Simulation summary

r2SCAN+D3(BJ)+SOC predicts that a neutral Au vacancy in Ca4PdAu2Ag [R-3m, No. 166] (32-atom simulation cell) has a DOS within ~0.4 eV of E_F of 0.540 states/eV per atom.